When the N-Zn pair (N_O–Zn_i) in B4 zinc oxide (charge +2, spin 1/2, about C1 symmetry, nucleus: Zn with 3 O at 1.95 to 1.97 Å and 1 N at 2.09 Å, 2.09 Å from the atom with the most spin) is calculated with r2SCAN on HSE06 geometries (remark: the isotropic part lacks core polarization), the isotropic hyperfine coupling constant of ⁶⁷Zn is -20.1 MHz and the b(⁶⁷Zn) (hyperfine convention A∥ = a + 2b) is 6.50 MHz.